{"formula": "glassy Si₃N₄", "case": "reaction Si-N + HF → Si-F + H-N of one molecule with one Si-N bond, at one 1.75 Å bond picked as typical, with the attacked Si bonded to 4 N, and the leaving N to 3 Si at angles of 113° and 123° to the bond", "xc": "r2SCAN on r2SCAN+rVV10 geometries", "remark": "the same calculation in r2SCAN+rVV10 missed its lab check on reaction energies; a learned potential made the glass; other bonds change too; the molecule splits at another bond first; the attacked bond doesn't fully break", "Δ_rE relative to the infinitely separated molecule and glass, negative if exoergic [eV]": 0.03}
{"formula": "elementary step COOH* + * → COH* + O* on Ir(211)", "xc": "RPBE//rev-vdW-DF2", "remark": "not checked against measurements", "reaction energy for separately adsorbed reactants and products [eV]": -0.06}
{"formula": "SiH₂F* dissociation to SiHF* + H* over the Ru/Si-terminated CsCl-type RuSi(110) slab", "xc": "RPBE//rev-vdW-DF2", "remark": "not checked against measurements", "reaction energy for separately adsorbed reactants and products [eV]": 0.28}
{"formula": "reaction MoCp(CO)(NO)* → MoCp(CO)* + NO* on Mo(111)", "xc": "optB88-vdW//rev-vdW-DF2", "remark": "this method puts whole depositions too far uphill", "reaction energy for separately adsorbed reactants and products [eV]": 0.06}
{"formula": "amorphous SiO₂ film surface with an areal OH density of 4.1/nm²", "case": "reaction O-H* + hexyne → O-(hexyne·H)* (hexyne = 3-hexyne), 1.45 nm² cell", "xc": "r2SCAN+rVV10", "remark": "not checked against measurements; one patch of a glass that a learned potential made; the slab has a lower form", "reaction energy from the separated reactants to the adsorbed products, with the surface annealed [eV]": -1.53}
{"formula": "reaction CHC(O)O* + O* → CC(O)O* + OH* on the Ru(10-15) surface", "xc": "RPBE//rev-vdW-DF2", "remark": "not checked against measurements", "reaction energy for separately adsorbed reactants and products [eV]": -0.46}
{"formula": "the reaction Rh(C2H4)2(Cp)* + H* → Rh(C2H4)2* + CpH* on Rh(211)", "xc": "optB88-vdW//rev-vdW-DF2", "remark": "this method puts whole depositions too far uphill; a pose with a barely broken bond is lower", "reaction energy for separately adsorbed reactants and products [eV]": -1.39}
{"formula": "amorphous SiBCN with 8% H (modelled as Si28B24N54C8H10)", "case": "reaction Si-C + NH3 → Si-NH2 + H-C of one molecule with one Si-C bond, at one 1.77 Å bond picked for a low transition state and for a low product, with the attacked Si bonded to 2 N and 1 C, and the leaving C to 1 B and 2 Si at angles of 110° and 117° to the bond", "xc": "r2SCAN on r2SCAN+rVV10 geometries", "remark": "the same calculation in r2SCAN+rVV10 missed its lab check on reaction energies; the glass is a bond-switching model; other bonds change too; this glass's gap and easiest reactions may be those of defects; the attacked bond doesn't fully break", "Δ_rE relative to the infinitely separated molecule and glass, negative if exoergic [eV]": -2.28}
{"formula": "clean TiN(100)", "case": "reaction Ru(EtCp)(dmpd) → Ru(dmpd)* + EtCp* (Ru(EtCp)(dmpd) = (2,4-dimethylpentadienyl)(ethylcyclopentadienyl)ruthenium), 1.16 nm² cell", "xc": "rev-vdW-DF2//r2SCAN+rVV10", "remark": "not checked against measurements", "final-state energy with products adsorbed, relative to reactants at infinite separation [eV]": -0.53}
{"formula": "bare (111) face of copper", "case": "reaction [C4H9O3P]H* + Hf(OtBu)4 → [C4H9O3P]Hf(OtBu)3* + tBuOH (Hf(OtBu)4 = tetrakis(tert-butoxo)hafnium) at a full inhibitor layer of butylphosphonic acid (bound by BuPO3H2 → PC4H10O3* + ½ H2; 5.4 per nm²), less one molecule per cell,, 1.48 nm² cell", "xc": "optB88-vdW//r2SCAN+rVV10", "remark": "not checked against measurements; a chelated product may be lower; a product has no bond to the surface, and might desorb; the reference layer relaxed to a lower form", "final-state energy with products adsorbed, relative to reactants at infinite separation [eV]": 0.42}
{"formula": "the reaction SiHI* → SiI* + H* on Si/Ti-terminated C54-TiSi2(131) (axes a < b < c)", "xc": "optB88-vdW//rev-vdW-DF2", "remark": "not checked against measurements; the surface itself rearranges", "reaction energy for separately adsorbed reactants and products [eV]": 0.58}
{"formula": "H/Si(001)-(2×1) with ε∥ = −3.0%", "case": "reaction BH3(g) + H* → BH2* + H2(g) (exchange with a surface group; the two bonds swap partners) at a surface Si atom, 2.22 nm² cell", "xc": "r2SCAN+rVV10", "remark": "not checked against measurements; other bonds change too", "energy of reaction between isolated reactants and isolated products [eV]": -0.14}
{"formula": "amorphous HfO₂ film surface with an areal OH density of 6.7/nm²", "case": "reaction O-[C3H9Si]* + Ru(EtCp)2 → O-Ru(EtCp)* + [C3H9Si]EtCp (Ru(EtCp)2 = bis(ethylcyclopentadienyl)ruthenium) at a full inhibitor layer of (dimethylamino)trimethylsilane (bound by SiMe3(NMe2) + H* → SiC3H9* + C2H7N; 2.5 per nm²), less one molecule per cell,, 1.19 nm² cell", "xc": "ωB97M-V//r2SCAN+rVV10", "remark": "not checked against measurements; one patch of a glass that a learned potential made", "final-state energy with products adsorbed, relative to reactants at infinite separation [eV]": 3.11, "ΔE, separated reactants → separated products [eV]": 3.67}
{"formula": "bare W(110)", "case": "reaction Ru(tmm)(CO)3 → Ru(tmm)(CO)2* + CO* (Ru(tmm)(CO)3 = tricarbonyl(trimethylenemethane)ruthenium) at a full inhibitor layer of butanal (bound by butanal → C4H7O* + ½ H2; 4.0 per nm²), less one molecule per cell,, 1.48 nm² cell", "xc": "optB88-vdW//r2SCAN+rVV10", "remark": "not checked against measurements; the inhibitors move aside, over an unknown barrier", "final-state energy with products adsorbed, relative to reactants at infinite separation [eV]": -2.17}
{"formula": "clean Ge(001)-2×1, strained by +1.5% in its plane", "case": "reaction Si2H6(g) → SiH3* + SiH3* (dissociative adsorption; the two halves go to facing atoms of two dimer rows) at whichever two nearby dimer atoms give the lowest path (bare Ge and bare Ge), 2.64 nm² cell", "xc": "r2SCAN+rVV10", "remark": "not checked against measurements; other bonds change too; the product isn't quite the equation's", "reaction energy ΔE, separated reactants → product [eV]": 0.11}
{"formula": "surface reaction CNH₂_ads → NH₂_ads + C_ads at the Ni/Si-terminated (111) surface of NiSi", "xc": "RPBE//rev-vdW-DF2", "remark": "not checked against measurements; the surface itself rearranges", "reaction energy for separately adsorbed reactants and products [eV]": -0.58}